When Bi incorporated on the Te sublattice (Bi_Te) in a sheet of HfSTe (25% Bi) is calculated with DFT (LDA), the electronic DOS in a window of about ±0.4 eV centered on the Fermi energy is 0.329 states/eV per atom. When neutral antisite Ti on the Ir sublattice (Ti_Ir) (site 2 of 2) in cubic Ti₆Ir₇Al₁₆ in Fm-3m (29-atom cell) is calculated with DFT (LDA), the electronic DOS in a window of about ±0.4 eV centered on the Fermi energy is 0.602 states/eV per atom. When Pb incorporated on the In sublattice (Pb_In) in trigonal ordered In₀.₂₅Ga₀.₇₅Te in P3m1 (1 in 4) is calculated with optB88-vdW, the electronic DOS in a window of about ±0.4 eV centered on the Fermi energy is 0.101 states/eV per atom. When neutral antisite Ru on the Cu sublattice (Ru_Cu) in tetragonal BaCuRuAs₂ in I-4m2 (25-atom cell) is calculated with DFT-r2SCAN, the electronic DOS in a window of about ±0.4 eV centered on the Fermi energy is 0.644 states/eV per atom. We ran PBE+D3(BJ) on P incorporated on the S sublattice (P_S) (next to 3 Ta) in trigonal TaWS₂Se₂ in P3m1 (1 in 8) (remark: doubtful: the average over energy may be far from the value at the Fermi level itself, and can even change the other way) and found that its electronic DOS in a window of about ±0.4 eV centered on the Fermi energy is 0.363 states/eV per atom. We ran DFT-PBEsol on In incorporated on the Mo sublattice (In_Mo) in cubic MoOSe in P2₁3 (12.5% In) and found that its electronic DOS in a window of about ±0.4 eV centered on the Fermi energy is 0.722 states/eV per atom. We ran DFT (LDA) on Ag substituting for Au in β-Ti3Au in Pm-3n (1 in 8) and found that its electronic DOS in a window of about ±0.4 eV centered on the Fermi energy is 1.169 states/eV per atom. When Ag incorporated on the Mg sublattice (Ag_Mg) in trigonal MgCu₃S₂Se₂ in P3m1 (1 in 4) is calculated with DFT-PBE, the electronic DOS in a window of about ±0.4 eV centered on the Fermi energy is 0.658 states/eV per atom. When neutral antisite Ta on the Hf sublattice (Ta_Hf) in trigonal HfTaNb₂N₄ in P3m1 (32-atom cell) is calculated with RPBE, the electronic DOS in a window of about ±0.4 eV centered on the Fermi energy is 0.257 states/eV per atom. In experiments on Pt (Fm-3m), the plasma energy is 6.6 eV (300 K, infrared Drude fit). When cubic Pt (platinum) in Fm-3m is calculated with DFT-PBEsol, the electronic DOS in a window of about ±0.4 eV centered on the Fermi energy is 1.506 states/eV per atom, the Drude ħω_p (rms average over x, y and z) is 8.806 eV and the product of resistivity and electron mean free path, averaged over directions is 3.491 10⁻¹⁶ Ω m². We ran PW91 on orthorhombic Hf₃CoRu₂B₃ in Amm2 (remark: doubtful: the average over energy may be far from the value at the Fermi level itself, and can even change the other way) and found that its electronic DOS in a window of about ±0.4 eV centered on the Fermi energy is 0.313 states/eV per atom. We ran DFT-PBEsol on orthorhombic WRuO₄ in Cmmm and found that its electronic DOS in a window of about ±0.4 eV centered on the Fermi energy is 0.465 states/eV per atom, its G_H is 113.2 GPa, its Hill-averaged Young's modulus is 299.2 GPa and its Poisson's ratio (Voigt–Reuss–Hill average) is 0.322. When tetragonal FePt₂Ni₅ in P4/mmm is calculated with WC, the electronic DOS in a window of about ±0.4 eV centered on the Fermi energy is 1.260 states/eV per atom, the spin polarisation near the Fermi level is -39.44 % and the maximum spin magnetic moment on a single atom is 2.890 μ_B. When C incorporated on the N sublattice (C_N) (next to 3 Hf and 3 Ti) in monoclinic Hf₂Ti₃NbN₆ in C2/m (8.33% C) is calculated with DFT-PBEsol (remark: doubtful: the cells may differ in a second way, such as a distortion that only some of them made, so their differences needn't come from the stated change), the electronic DOS in a window of about ±0.4 eV centered on the Fermi energy is 0.377 states/eV per atom. When trigonal Co₂Pd in P-3m1 is calculated with DFT-PBEsol, the electronic DOS in a window of about ±0.4 eV centered on the Fermi energy is 1.041 states/eV per atom, the spin polarisation near the Fermi level is -62.29 % and the maximum spin magnetic moment on a single atom is 1.829 μ_B. When Hf substituting for Nb in NbWSi4 in C2/m (under -3% of biaxial strain in the (001) plane ({101} on the underlying tetragonal axes), 16.7% Hf) is calculated with DFT-PBE, the electronic DOS in a window of about ±0.4 eV centered on the Fermi energy is 0.249 states/eV per atom.